First-principles data

## hydrogenated amorphous carbon (a-C:H) with 36% H (modelled as C96H54), one H2O molecule
PBE0-D3(BJ) on r2SCAN+rVV10 geometries results
remark: not checked against measurements; the glass is a bond-switching model; for the intact gas, which may also react with the glass
median permeation barrier over 5 cells (highest point on the lowest-barrier path through the glass, relative to the free gas): 0.99 eV
median Ea for diffusion (highest transition state on the easiest route through the glass vs. the most stable site, n = 5 cells): 1.36 eV

## Si4O5N2 in the amorphous state, one Cl2 molecule, bottleneck geometry for a single cell: centre to nearest atom of the empty glass 1.95 Å, ring composition 6 Si, 1 N and 5 O, shortest guest–glass separation Cl···O 2.65 Å
r2SCAN+rVV10 results
remark: not checked against measurements; a learned potential made the glass; for the intact gas, which may also react with the glass
gas permeation barrier, taken as the maximum insertion energy along the easiest path through the glass with respect to the free gas: 2.51 eV
diffusion activation energy ED (maximum along the most favourable pathway through the glass, measured from the most stable site): 3.02 eV
permeation-barrier zero-point correction ΔE_ZPE: 0.05 eV